Computed values

[PBEsol on rescaled r2SCAN geometries] AuAl2 (purple plague) [Fm-3m], freestanding 1.49-nm-thick (110)-oriented thin film, conduction along [001] at 300 K, 7 atomic planes thick (remark: not checked against measurements): ballistic conductance normalised to width = 12.4 G₀/nm, conductance per unit cross-section in the ballistic limit = 0.645 ×10¹⁵ S/m², specific ballistic conductance (G/A) divided by its bulk value = 0.869, fraction of bulk conductivity at the same constant scattering time = 0.615
[DFT-r2SCAN] amorphous Ga-Zn oxide (Ga:Zn = 5:1), O atom (neighbours Ga at 1.81 Å (which has 3 O), Zn at 1.89 Å (4 O), Ga at 2.00 Å (5 O); 2.78 Å from the defect) at an O vacancy holding one H (charge +1; as H on metal; the missing O was bonded to 3 Ga; nearest metals Ga at 1.6 Å, Ga at 2.0 Å, Ga at 3.0 Å, Ga at 3.1 Å and Zn at 3.3 Å) (remark: not checked against measurements; a learned potential made the glass; includes a lasting rearrangement of the glass; without the cell's charged background, about 0.2 eV higher per unit of positive charge; with the core hole its sign may differ): initial-state O 1s core-level shift (CLS) from the mean O binding energy in the defect-free film = -0.51 eV, initial-state chemical shift of the O 1s XPS binding energy from the same atom's defect-free value = -0.55 eV
[vdW-DF2] Cl2 adsorbed on the clean Cu(100) surface, coverage 0.99 per nm², reacted: split into 2 × Cl (on Cu), 1 Cl-Cl bond opened: minimum Cl-Cu distance between adsorbate Cl and surface Cu = 2.61 Å
[binary-encounter-Bethe (BEB) theory on G0W0 levels//ωB97X-D3(BJ)] gaseous WOS, name: oxosulfidotungsten (remark: not checked against measurements; a ground state's spin is unsure; spin-contaminated): total cross section for ionization by electron impact at 10 eV = 0.288 Å², total cross section for ionization by electron impact at 12 eV = 1.12 Å², total cross section for ionization by electron impact at 15 eV = 2.88 Å², total cross section for ionization by electron impact at 20 eV = 5.46 Å², total cross section for ionization by electron impact at 30 eV = 8.59 Å², total cross section for ionization by electron impact at 50 eV = 10.7 Å²
[r2SCAN+rVV10] O dangling bond (backed by one Al and one H) with added H near the interface of amorphous Al2O3 on monolayer WSe2, 1.9 Å into the a-Al2O3 from interface 2 (remark: one site in one model; includes a wider rearrangement of the stack; a lower structure may be missing; not checked against measurements): binding energy (positive if bound) relative to interstitial H 4.8 Å into the amorphous Al2O3 (Fermi level at the VBM of monolayer WSe2) = 0.80 eV, binding energy (positive if bound) relative to interstitial H 4.8 Å into the amorphous Al2O3 (Fermi level at mid-gap of monolayer WSe2) = 0.80 eV, binding energy (positive if bound) relative to interstitial H 4.8 Å into the amorphous Al2O3 (Fermi level at the CBM of monolayer WSe2) = 0.52 eV
[HSE06 ΔSCF] HfO2/SiO2 on Si(001), O atom (bonded to 3 Hf at 1.99 to 2.68 Å; 2.5 Å from the defect's centre; 3.3 Å into the amorphous HfO2 from the SiO2/HfO2 interface nearest the channel's upper face) at an O vacancy (charge 0; 1.6 Å into the amorphous HfO2 from the SiO2/HfO2 interface nearest the channel's upper face) in a stack (remark: atoms' shifts narrowly missed their lab check; one small model of the interface; atoms move off their sites; the defect has rebonded away from its first site; includes this model's interface dipole): ΔEB(O 1s) relative to the average inside the defect-free amorphous SiO2 on the upper channel surface = -2.56 eV
[PBEsol ΔSCF on r2SCAN+rVV10 geometries] hydroxylated (0001) surface of wurtzite ZnO with 5.6 bridging OH groups per nm², N atom (in C8H21N2Sn; bonded to 2 C and Sn, and to Zn of the surface; one of 2 alike) of the adsorbed product of the step O-H* + Sn(tBu)(NMe2)3 → O-Sn(tBu)(NMe2)2* + HNMe2, adsorbate coverage of 0.92 per nm² (remark: its lab check passed, but had no case like this; the slab has an unscreened polarization field; the slab's own field lowers the top's lines by roughly 0.2 eV against the substrate's; the product may have lower forms): N 1s BE (vs. E_vac of the adsorbate-free surface, one-point calibration to experiment) = 401.67 eV
[PBEsol on r2SCAN+rVV10 geometries] a free-standing (001) film of 6 cation layers cut from monoclinic (P21/c) ZrO2, 2×1 cell, bare, doped with 1 Mg for Zr and 1 O vacancy per 54 Å² cell, dopants in the second cation layer (remark: the same calculation in r2SCAN+rVV10 missed its lab check; the doped film is only metastable with the dopants in the middle): E_seg (vs. film center, < 0 favorable) = -0.486 eV per Mg
[rev-vdW-DF2] *HCOOH → *COOH + *H on PF3*-precovered Rh(111), 3.0 PF3* nm⁻², simulation cell of 1.01 nm² in the surface plane (remark: not checked against measurements): reaction energy for separately adsorbed reactants and products = -0.57 eV
[DFT-HSE06] zinc-blende ZnS [F-43m], Na on Zn's site next to interstitial H, in its lowest form at each charge (remark: the pair may not be bound; not checked against measurements): ΔEf (q = -2, EF = E_VBM) at a hydrostatic volume change ΔV/V0 = -1.5% = 116 meV, ΔEf (q = -2, EF = E_VBM) at a hydrostatic volume change ΔV/V0 = +1.5% = -121 meV, change in defect formation energy at -2% biaxial strain in the (001) plane, most favorable orientation, charge state -2, Fermi level at the VBM = 6 meV, change in defect formation energy at +2% biaxial strain in the (001) plane, most favorable orientation, charge state -2, Fermi level at the VBM = -326 meV, E_form(ε = -1%) − E_form(ε = 0), uniaxial σ ∥ [110], q = -2, EF = EV, lowest-energy orientation = -60 meV, E_form(ε = +1%) − E_form(ε = 0), uniaxial σ ∥ [110], q = -2, EF = EV, lowest-energy orientation = -93 meV
[r2SCAN ΔSCF on r2SCAN+rVV10 geometries] hydroxylated m-HfO2(-111) with 2.3 terminal OH, 2.3 bridging OH and 2.3 H2O per nm², N atom (in C8H24N4Ta; bonded to 2 C and Ta; one of 3 alike) of the adsorbed product of the step O-H* + Ta(NMe2)5 → O-Ta(NMe2)4* + HNMe2, adsorbate coverage of 0.76 per nm² (remark: its lab check passed, but had no case like this; the product may have lower forms): N 1s BE (vs. E_vac of the adsorbate-free surface, one-point calibration to experiment) = 402.63 eV
[DFT-PBEsol] Ru (ruthenium) [P6_3/mmc], atomic I adsorbate on the (0001)-oriented surface, fcc-hollow adsorption of I at the close-packed B ledge (triangular riser), binding to 2 Ru in the edge row and 1 in the terrace, line density 1/(8.1 Å), unreconstructed (01-19) vicinal face, terraces of mean width 10.5 Å bounded alternately by A and B ledges (remark: converged only to about 0.04 eV): ΔΦ relative to the clean surface = -0.18 eV
[DFT-r2SCAN] wurtzite Al0.67Sc0.33N with Si on 8.33% of the cation sites and C on 8.33% of the anion sites, stress-free, one quasi-random Al28Sc16Si4C4N44 cell, uniform polarization reversal through the layered hexagonal structure (remark: not checked against measurements): polarization reversal barrier = 156.1 meV per formula unit, end-point energy difference of the switching path (final minus initial) at fixed dopant arrangement = 46.8 meV per formula unit, spontaneous polarization Ps (half the switched charge along c) = 110.7 μC/cm²
[RPBE at r2SCAN's lattice] zinc-blende InP [F-43m], O on P's site next to P on In's site, charge +1, C3v symmetry (remark: further local modes may be missing): average O–In bond length (3 bonds of the defect O, 64-site supercell, single k-point) = 2.188 Å, average P–P bond length over 3 bonds to the defect P in a 64-site supercell with one k-point = 2.274 Å
[harmonic transition-state theory on rev-vdW-DF2] the reaction NH3* + O* → NH2* + OH* on Al/Cu-terminated θ-CuAl2(101) (remark: this method missed its lab check on barriers; the surface itself rearranges): lg(kf/s⁻¹) at 200 °C, site-normalised, unit coverages = 5.7, lg(kf/s⁻¹) at 300 °C, site-normalised, unit coverages = 6.8, lg(kf/s⁻¹) at 400 °C, site-normalised, unit coverages = 7.5, log10 of the reverse reaction rate per site in s⁻¹ at unit coverages and 300 °C = 10.0
[PBEsol on rescaled r2SCAN geometries] MoN (molybdenum mononitride) [Pnma], C interstitial, other low-lying configuration, C substitutes for a kicked-out N, 1 N nearest neighbours, distorted N sublattice, 0.52 Å off the nearest ideal N site (remark: not checked against measurements): energy relative to r2SCAN's most stable site (C next to 6 Mo, host N displaced off the lattice sites), without zero-point energy = 0.36 eV
[RPBE//rev-vdW-DF2] dissociation of adsorbed MoF6 into adsorbed MoF5 and F on F-precovered Mo(321) (10.8 F atoms per nm²), simulation cell of 1.11 nm² in the surface plane (remark: any barrier to entering the layer is left out): transition-state energy referenced to the vapour-phase reactant = 0.47 eV
[r2SCAN+rVV10 on rescaled rev-vdW-DF2 geometries] Pd in place of one Ni atom 2.1 Å below the Al/Ni-terminated NiAl(110) surface (remark: the same calculation in rev-vdW-DF2 missed its lab check on pure metals): substitution energy of Pd for Ni relative to solid Pd and ferromagnetic bulk Ni = -0.25 eV, segregation energy ΔE_seg referenced to a like site 4.2 Å beneath the surface (negative values favour this site) = -0.09 eV
[DFT-HSE06] β-Ga2O3 [C2/m], Ca on Ga's site next to interstitial Li, charge +1, spin 1/2, on the Ga site with 6 O at a mean 2.00 Å, about C1 symmetry, nucleus: Ga with 6 O at 1.94 to 2.07 Å, 4.39 Å from the atom with the most spin (remark: the isotropic part lacks core polarization): isotropic hf interaction constant a of ⁶⁹Ga = -9.41 MHz, dipolar hyperfine coupling T(⁶⁹Ga) (A∥ = A_iso + 2T) = 0.78 MHz
[r2SCAN (VASP)] Ag (silver) [Fm-3m], Bi_Ag at the (111) CTB: net atomic charge of Bi from Bader analysis, site nearest the fault plane = 0.2 e, distance from Bi on the site closest to the fault plane to its nearest Ag neighbor = 2.981 Å, off-center displacement of Bi at the site closest to the fault plane = 0.00 Å, Bader charge of Bi far from the fault = 0.2 e, d_min(Bi–Ag) far from the fault = 2.981 Å, Bi off-site displacement (far from the fault plane) = 0.00 Å
[DFT-HSE06] bixbyite indium(III) oxide [Ia-3], complex formed by an In vacancy defect and a Mg substitutional on In, In sites with 6 O ligands, mean bond length 2.18 Å, and 6 O ligands, mean bond length 2.19 Å, net spin moment 2 μB when the charge is 0 and 1 μB when it is -1 (remark: the host also self-traps holes; such energies were too low in their lab check): vertical emission energy for radiative hole capture at charge state -1 = 0.30 eV
[DFT-r2SCAN] hexagonal germania, interstitial Pt diffusion, path: the lowest for long-range travel along one line, charge 0 (remark: not checked against measurements): diffusion energy barrier = 0.70 eV
[TASK] O dangling bond (backed by one Si) with added F near the interface of SiO2 on Si(001) (model 3), 5.4 Å into the a-SiO2 from interface 1 (remark: one site in one model; one charge is only metastable; a lower structure may be missing; the passivant doesn't stay bonded at the defect; the defect moves or rebonds away from this site; the same calculation in HSE06 missed its lab check): (0/-1) charge transition level above the Si VBM = -1.23 eV, (-1/-2) charge transition level above the Si VBM = 1.19 eV
[LAK on r2SCAN geometries] amorphous oxide with a metal composition of In:Ga:Zn = 3:2:1, In atom (bonded to 5 O at 2.07 to 2.32 Å), undefected host, quenched structure no. 6 (remark: such values missed their lab check, which had only other elements; a learned potential made the glass): indium-115 quadrupolar coupling C_Q = 264 MHz
[r2SCAN with semicore states] amorphous In-Ga-Zn oxide (In:Ga:Zn = 2:1:2), O atom (bonded to 1 In, 1 Ga and 2 Zn at 1.86 to 2.43 Å), defect-free, quenched sample 7 (remark: such values missed their lab check; a learned potential made the glass; the sign means little, as η is near 1): ¹⁷O quadrupole coupling constant (C_Q) = -3.15 MHz
[ωB97M-V/C-PCM//B3LYP-D4] Si-Ge bond oxidation in an aqueous medium with H2O2 as the oxidizing agent (SiGe represented by a SiH2(GeH3)-GeH3 cluster), no supplementary explicit waters, 1 mol·L⁻¹ etchant, one-step oxidation pathway (remark: this method missed its lab check; ωB97M-V's barriers for Ge and SiGe are far above those from measured etch rates): ΔG‡(25 °C, largest rise from reactants or any earlier minimum) = 173.5 kJ mol⁻¹, log10 of the Eyring rate constant per bond (s⁻¹) at 25 °C and 1 M etchant = -17.6
[DFT-HSE06] ordered Hf0.5Zr0.5O2 [Pc], complex formed by a Ta substitutional on Hf and a N substitutional on O, polar orthorhombic phase, Hf and Zr in alternate (001) planes, charge -1, spin 1/2, on the O site with 2 Hf and 2 Zr at a mean 2.19 Å, about C1 symmetry, nucleus: N with 1 Ta at 2.03 Å, 2 Zr at 2.09 to 2.19 Å and 1 Hf at 2.21 Å, part of the defect, 2.03 Å from the atom with the most spin: integrated p spin density inside the atomic PAW sphere = -0.003 electrons
[transition-state theory on rev-vdW-DF2//r2SCAN+rVV10] clean (10-10) surface of In0.25Ga0.75N, reaction Ga(CH3)3(g) → Ga(CH3)2* + CH3* (dissociative adsorption; Ga(CH3)2 goes to the N atom and CH3 to the Ga atom) at two bonded surface atoms (bare Ga and bare N), 1.39 nm² slab cell (remark: r2SCAN+rVV10 missed its lab check on barriers; a barrierless path may exist; one random arrangement of the alloy; the saddle may be that of another motion): log10 r (r in s⁻¹ per free site), from the gas phase at 1 Torr and 1100 °C = 4.4, log10 of the rate constant in s⁻¹ from the adsorbed state at 700 °C = 12.3, log10 of the rate constant in s⁻¹ from the adsorbed state at 900 °C = 12.4, log10 of the rate constant in s⁻¹ from the adsorbed state at 1100 °C = 12.4
[DFT-r2SCAN] BN [F-43m], Be on B's site next to C on N's site, in its lowest form at each charge (remark: not checked against measurements): P_min (q = -1, EF at VBM), lowest principal value of the elastic dipole tensor Pij (P > 0 for expansion) = 7.5 eV, middle of the three eigenvalues of the elastic dipole P, charge state q = -1, Fermi level pinned at the VBM, P > 0 for expansion = 13.8 eV, maximum eigenvalue of the elastic dipole tensor Pij for q = -1 and EF = E_VBM (positive = expansive) = 13.8 eV
[r2SCAN+rVV10] cation-codoped polar orthorhombic ZrO2 containing Y (6.25% of cation sites) and Mo (3.12% of cation sites), zero stress, one Zr29Y2MoO64 SQS supercell, coherent switching, oxygen moving across the cation planes, Pbcm pathway (remark: not checked against measurements): polarization reversal barrier = 126.1 meV per formula unit, end-point energy difference of the switching path (final minus initial) at fixed dopant arrangement = 1.5 meV per formula unit, spontaneous polarization Ps (half the switched charge along c) = 66.8 μC/cm²
[PW6B95-D3(BJ)//ωB97X-D3(BJ)] complex of Ta(CH2)(CH3)2Cl2 with CHF3 produced in the gas-phase abstraction reaction between Ta(CH3)3Cl2 and CF3, in the doublet electronic state (remark: not checked against measurements): enthalpy at 298 K with respect to the infinitely separated reactants = -44.9 kJ mol⁻¹
[DFT-r2SCAN] silver impurity at the CSL Σ5 (310)[001] symmetric tilt boundary in fcc iridium, Γ = 1/0.94 atoms/nm² (remark: only its sign was checked against measurements): Rice-Wang change in cleavage work per impurity atom (negative when embrittling), impurity at its minimum-energy site on either cleaved surface = -1.25 eV, change in work of separation per unit area (solute at its most stable site on either fracture surface) = -0.21 J m-2